* L12 PdPt3, (111)-oriented surface, 4.6 Å thin film: PBEsol computed E_gap 0.0 eV
* BiSbS3 (No. 8), nanosheet, 2 ML: HSE06@PBE computed E_gap 1.6 eV
* GeC3 (No. 44), (100)-oriented surface, 4.2 Å thin film: PBEsol computed E_gap 0.0 eV
* HfV3 intermetallic (No. 65): PBEsol computed E_gap 0.0 eV